First-principles data

bare W(110), reaction [C6H5N]H* + MoOCl4 → [C6H5N]MoCl4(OH)* at a full inhibitor layer of aniline (bound by aniline → C6H6N* + ½ H2; 2.7 per nm²), 1.48 nm² cell, gas at 10 Pa by transition-state theory on r2SCAN+rVV10 (remark: not checked against measurements; with estimated vibrations) => Arrhenius activation energy of the reaction from the adsorbed state (400 °C) 0.94 eV, log10 of the prefactor of the reaction from the adsorbed state in s⁻¹ (400 °C) 13.2, log10 of the rate constant of the reaction from the adsorbed state in s⁻¹ (400 °C) 6.2, log10 of the reverse rate constant in s⁻¹ (400 °C) 12.4, log10 of the forward rate per site in s⁻¹, ignoring the reverse reaction (400 °C) 4.1
a-SiO2 (4.1 OH/nm²), reaction O-H* + ZrCp(NMe2)3 → O-Zr(C5H5)(NMe2)2* + HNMe2 (ZrCp(NMe2)3 = (cyclopentadienyl)tris(dimethylamido)zirconium) at a full inhibitor layer of (dimethylamino)trimethylsilane (bound by SiMe3(NMe2) + H* → SiC3H9* + C2H7N; 2.8 per nm²), less one molecule per cell,, 1.45 nm² cell, gas at 10 Pa by transition-state theory on r2SCAN+rVV10 (remark: not checked against measurements; an unconfirmed saddle; one patch of a glass that a learned potential made; the slab has a lower form; with estimated vibrations) => Arrhenius activation energy of the reaction from the adsorbed state (250 °C) 0.06 eV, log10 of the prefactor of the reaction from the adsorbed state in s⁻¹ (250 °C) 11.7, log10 of the rate constant of the reaction from the adsorbed state in s⁻¹ (250 °C) 11.2, log10 of the reverse rate constant in s⁻¹ (250 °C) 10.1, log10 of the reaction probability per collision (250 °C) -1.8
a-HfO2 (6.7 OH/nm²), reaction O-H* + Si2H6 → O-SiH2(SiH3)* + H2, 1.19 nm² cell, gas at 10 Pa by transition-state theory on rev-vdW-DF2//r2SCAN+rVV10 (remark: this method missed its lab check on sticking probabilities; one patch of a glass that a learned potential made) => Arrhenius activation energy of the reaction from the adsorbed state (250 °C) 0.66 eV, log10 of the rate constant of the reaction from the adsorbed state in s⁻¹ (250 °C) 4.4, log10 of the reverse rate constant in s⁻¹ (250 °C) 3.4, log10 of the reaction probability per collision (250 °C) -7.0
clean Ru(0001), reaction RuO4 → RuO3* + O* at a full inhibitor layer of benzenethiol (bound by PhSH → C6H5S* + ½ H2; 1.9 per nm²), 1.57 nm² cell by r2SCAN+rVV10 (remark: an unconfirmed saddle; the inhibitors move aside, over an unknown barrier) => Bader charge of the reacting O atom at the transition state -0.95 e